Computed values

a-Al2O3 with OH coverage of 7.2 nm⁻², surface O atom (bonded to Al, and to P of the adsorbate; level with the adsorbate-free surface's top heavy atom) beside reacted PCl3 (split into Cl2P (on O) and HCl (with H from the slab, with no bond to the surface)), θ = 0.90 nm⁻²
functional: r2SCAN ΔSCF on r2SCAN+rVV10 geometries
remark: its lab check passed, but had no case like this; one small patch, and a learned potential made the glass; the surface is metastable, as it has a lower form; other products may be lower
E_B(O 1s) (adsorbate-free surface E_vac = 0, calibrated to one experimental line): 537.02 eV
XPS chemical shift of O 1s from the substrate component: 0.99 eV
O 1s core-level shift excluding final-state screening, relative to the same line of the substrate: 0.88 eV
final-state term of ΔE_B(O 1s) relative to the substrate peak: 0.11 eV

amorphous HfO2 with 6.7 OH per nm², surface O atom (bonded to 2 H and Hf; donating an H bond to O; 0.1 Å below the adsorbate-free surface's top heavy atom) beside reacted SiCl4 (split into Cl3Si (on O) and Cl (on Hf)), coverage 0.84 per nm²
functional: r2SCAN ΔSCF on r2SCAN+rVV10 geometries
remark: its lab check passed, but had no case like this; one small patch, and a learned potential made the glass; other products may be lower
E_B(O 1s) (adsorbate-free surface E_vac = 0, calibrated to one experimental line): 538.91 eV
XPS chemical shift of O 1s from the substrate component: 4.56 eV
O 1s core-level shift excluding final-state screening, relative to the same line of the substrate: 2.54 eV
final-state term of ΔE_B(O 1s) relative to the substrate peak: 2.02 eV